Simulation summary

Pt7NiGe3Si5 [Pm] was studied in MACE-MPA-0 (machine-learned potential), where its formation energy from the elements equals -0.6 eV per atom.
Within rev-vdW-DF2, Nb4S3Se4Te [P3m1] is found to have a formation energy from the elements of -0.9 eV per atom.